Simulation summary

Q: What does r2SCAN give for Nb4Mn5Al (space group P4/mmm)?
A: The color coordinate L* is 81, the color coordinate a* is 0.00, the CIELAB b* (+ yellow, − blue) is 0.00 and the chroma in the CIE L*a*b* colour space is 1.

Q: What does r²SCAN+rVV10 give for Bi1 Pt2 Se3 (space group P-3m1)?
A: The color coordinate L* is 78, the color coordinate a* is -1, the CIELAB b* (+ yellow, − blue) is 4 and the chroma in the CIE L*a*b* colour space is 4.

Task: estimate the r2SCAN result for La2 Mg6 Sc1 (space group P6/mmm).
Answer: color coordinate L* 86, color coordinate a* -3, CIELAB b* (+ yellow, − blue) 1 and chroma in the CIE L*a*b* colour space 4

Task: estimate the r2SCAN result for Ag2 Au3 (space group C2/m).
Answer: color coordinate L* 92, color coordinate a* -1, CIELAB b* (+ yellow, − blue) 37 and chroma in the CIE L*a*b* colour space 37

Q: What does r2SCAN give for Ni2 Pd1 Se4 (space group Fd-3m)?
A: The color coordinate L* is 79, the color coordinate a* is 3, the CIELAB b* (+ yellow, − blue) is 6 and the chroma in the CIE L*a*b* colour space is 7.

Q: What does r²SCAN+U give for Fe1 Ir1 K2 O6 (space group Fm-3m)?
A: The color coordinate L* is 65, the color coordinate a* is -12, the CIELAB b* (+ yellow, − blue) is 7 and the chroma in the CIE L*a*b* colour space is 14.

Q: What does r2SCAN give for Mg1 Rh1 Zn6 (space group P6/mmm)?
A: The color coordinate L* is 84, the color coordinate a* is 0.00, the CIELAB b* (+ yellow, − blue) is 0.00 and the chroma in the CIE L*a*b* colour space is 0.00.

Task: estimate the r²SCAN+rVV10 result for ordered NbSe0.5S1.5 (space group P3m1).
Answer: color coordinate L* 63, color coordinate a* 1, CIELAB b* (+ yellow, − blue) -7 and chroma in the CIE L*a*b* colour space 7